Within vdW-DF2, the (001) face of IrPd8 (I4/mmm) (5.8 Å slab) (remark: doubtful: it includes the strain energy of another functional's geometry) is found to have a surface energy of 1.13 J/m².
Within HSE, the (100) face of Li2MgTiO4 (I-4m2) (8.1 Å slab) is found to have a surface energy of 0.63 J/m².
The (100) face of WCo2Ni (I4/mmm) (3.6 Å slab) was studied in r2SCAN+rVV10, where its surface energy equals 3.68 J/m².
The (101) face of HfCuGe2 (P4/nmm) (10.4 Å slab) was studied in r2SCAN+SOC (remark: doubtful: it includes the strain energy of another functional's geometry), where its surface energy equals 1.68 J/m².